DFT results

Formula & Space group & Case & Functional & Remark & Result \\
\hline
Rh & Fm-3m, no. 225 & one sulfur atom captured by a single vacancy, nearest neighbors of S: 8 Rh & r²SCAN & - & smallest ħω of the three localized S modes in a rigid host lattice 20 meV; S vibrational energy ħω (middle of three modes, frozen host lattice) 20 meV; highest S vibrational frequency ħω in the rigid-lattice approximation 26 meV \\
Al$_{3}$Sc & Pm-3m, no. 221 & S bound to the Sc vacancy, S coordinated by 4 Al and 1 Sc & r²SCAN & - & smallest ħω of the three localized S modes in a rigid host lattice 26 meV; S vibrational energy ħω (middle of three modes, frozen host lattice) 31 meV; highest S vibrational frequency ħω in the rigid-lattice approximation 31 meV \\
CuAl$_{2}$ & I4/mcm, no. 140 & sulfur hopping between interstitial positions, highest TS for [001] diffusion, S coordination: 5 Al + 4 Cu & r²SCAN & - & vibrational quantum of S for the lower of two modes orthogonal to the reaction coordinate (rigid host) 34 meV; energy ħω of the higher of the two S modes transverse to the diffusion path (frozen lattice) 35 meV \\
TiAl & P4/mmm & interstitial S, most stable site, S next to 4 Ti and 2 Al & r²SCAN & run without spin, though r2SCAN would give the crystal moments & smallest ħω of the three localized S modes in a rigid host lattice 40 meV; S vibrational energy ħω (middle of three modes, frozen host lattice) 57 meV; highest S vibrational frequency ħω in the rigid-lattice approximation 57 meV \\
TiN & Fm-3m, no. 225 & S$_{\mathrm{i}}$ defect, energetically most favorable site, S dislodges N and takes its place, 6 Ti and 6 N around S, host N moved off regular sites & r²SCAN & - & smallest ħω of the three localized S modes in a rigid host lattice 47 meV; S vibrational energy ħω (middle of three modes, frozen host lattice) 53 meV; highest S vibrational frequency ħω in the rigid-lattice approximation 55 meV \\
Ir & Fm-3m & interstitial S, most stable site, S next to 6 Ir & r²SCAN & - & smallest ħω of the three localized S modes in a rigid host lattice 61 meV; S vibrational energy ħω (middle of three modes, frozen host lattice) 61 meV; highest S vibrational frequency ħω in the rigid-lattice approximation 61 meV \\